Computed values

Cu2GaAlS4 (#82) by LDA (remark: doubtful: it includes the strain energy of another functional's geometry) → formation energy per atom -0.80 eV atom⁻¹
In2Ga3AlP6 (#8), +3% uniaxial strain along [010] by GGA-PBEsol → cell volume per atom 22.1 Å³/atom